DFT results

Ta<sub>3</sub>S<sub>2</sub> [I4/mmm] by r2SCAN+rVV10 -> crystallographic density D<sub>x</sub> 11.64 g/cc, formation energy with respect to competing phases 140 meV/atom, energy of cohesion 6.98 eV atom⁻¹, N(E<sub>F</sub>) 0.36 per eV per atom